Simulation summary

Within r2SCAN+rVV10, a Pca2_1 HfO₂(111) ferroelectric capacitor with Si-terminated NiSi₂(111) electrodes under short-circuit boundary conditions (6 cation planes thick, fluorite-type NiSi2 strained to fit the film, abrupt single-domain model, polarization counted from cubic fluorite, at the interface that the polarization points away from) (remark: not checked against measurements; the electrode is strained by up to 6.5%; the film reconstructed here) is found to have an areal density of contacts from the film's Hf to the electrode's Ni of 4.5 per nm², a shortest length of contacts from the film's Hf to the electrode's Ni of 3.14 Å and a mean length of contacts from the film's Hf to the electrode's Ni of 3.14 Å.